First-principles data

In2PCl in No. 187
functional: GW (G₀W₀@PBE)
calculated smallest direct gap: 1.121 eV